Simulation summary

| compound | system | method | remark | result |
|---|---|---|---|---|
| 4H-SiC | interstitial ruthenium atom (Ru(i)), ground-state configuration along the migration path | PBEsol | a rival form or path lies close; not checked against measurements | lowest of the three principal elastic dipole components, charge +2, Fermi level pinned to the VBM (positive = lattice dilation) 4.8 eV; elastic dipole tensor, middle principal component, q = +2, EF at VBM, positive if the defect expands the lattice 21.1 eV; most positive principal value of the elastic dipole tensor for charge state +2, Fermi level pinned at the VBM (positive for an expansive defect) 21.1 eV |
| unmodified anatase TiO2(101) | etch step CH3Cl(g) → CH3 (on 1 O) + Cl (on 1 Ti) (CH3Cl breaking its C-Cl bond), 1.16 nm² supercell | r2SCAN+rVV10 | - | chlorine-carbon distance in the transition-state geometry, for the bond that breaks 2.35 Å; ν_imag of the transition state (lower bound) 565 cm-1 |
| W(110) (clean surface) | ordered monolayer of the carboxylic acid C12H24O3 (R-COOH → RCOO* + ½ H2, R = 11-hydroxyundecyl), molecules packed at 3.54 per nm², 1 to a cell | rev-vdW-DF2 | not checked against measurements; a carboxylate has bent over, and binds through its carbon too | energy change per molecule on reaction of the gas with the uncoated surface (negative if energy is released) -3.20 eV; energy change per unit area on reaction of the gas with the uncoated surface (negative if energy is released) -11.3 eV/nm² |
| the gas-phase dissociative ionization e⁻ + SeH(OiPr) → SeH⁺ + OiPr + 2 e⁻ | - | CCSD(T)//ωB97X-D3(BJ) | not checked against measurements | thermochemical threshold at 0 K 12.02 eV |